* amorphous InGaZnO4 of low density (4.75 g/cm³), Ga atom (bonded to 4 O; 3.33 Å from the defect) at interstitial H (charge -1; as a hydroxyl; nearest metals Ga at 2.4 Å, Zn at 2.7 Å, In at 2.7 Å, In at 2.9 Å and Ga at 2.9 Å): DFT-r2SCAN (remark: such values missed their lab check; a learned potential made the glass; it may ionize in a larger cell; metals trap two of the electrons, and in HSE06 such forms are almost never as stable as charge +1) ⁷¹Ga QCC (C_Q) -16.0 MHz, asymmetry η_Q of the quadrupole coupling tensor 0.29